[RPBE on r²SCAN+rVV10 geometries] shorted metal-ferroelectric-metal structure of Pca2_1 Hf0.5Zr0.5O2(001) with W(110) as top and bottom electrodes, 8 cation planes, ordered alloy film, bcc W strained in-plane to the film, monodomain with abrupt interfaces, P from cubic fluorite, top electrode's first atomic layer swapped entirely for Ti (remark: not checked against measurements; a band edge is near the Fermi level in r2SCAN+rVV10, so carriers may spill into the film; electrons in the film probably pin an interface's barrier; such voltages were far off in lab checks, mostly with the wrong sign): (φ_n^top − φ_n^bottom)/e at zero displacement field = -0.91 V
[PBEsol on r²SCAN+rVV10 geometries] a shorted capacitor of polar (Pca21) Hf0.5Zr0.5O2 (001) between Mo(110) electrodes, 8 cation planes thick, ordered alloy, bcc Mo strained to fit the film, abrupt single-domain model, polarization counted from cubic fluorite, with 1 O added for each outermost cation at its top interface (remark: not checked against measurements; such voltages were far off in lab checks, mostly with the wrong sign): (φ_n^top − φ_n^bottom)/e at zero displacement field = 0.18 V
[TASK on r²SCAN+rVV10 geometries] MFM capacitor at 0 V (ferroelectric: tetragonal P4mm PbZr0.5Ti0.5O3 (001), both electrodes: Pt (001)), 16 cation planes thick, ending in (Zr,Ti)O2 below and PbO above, ordered alloy, fcc Pt strained to fit the film, abrupt single-domain model (remark: not checked against measurements; such voltages were far off in lab checks, mostly with the wrong sign): (φ_n^top − φ_n^bottom)/e at zero displacement field = 0.50 V
[LDA on r²SCAN+rVV10 geometries] a shorted capacitor of polar (Pca21) Hf0.5Zr0.5O2 (001) between O-ended RuO2(100) electrodes, 8 cation planes thick, ordered alloy, rutile RuO2 strained to fit the film, abrupt single-domain model, polarization counted from cubic fluorite, with 1/2 O removed and 1/2 N added for each outermost cation at its top interface (remark: not checked against measurements; an electrode reconstructed; sensitive to spin; such voltages were far off in lab checks, mostly with the wrong sign): (φ_n^top − φ_n^bottom)/e at zero displacement field = -0.67 V